{"compound": "cubic Zn4SeS3", "space_group": "P-43m", "system": "Co_{i} center, alloy with ordered site occupancies", "method": "DD-RSH-CAM", "d_min(Co–S), q = +2 [Å]": 2.34, "d_min(Co–Zn), q = +1 [Å]": 2.58}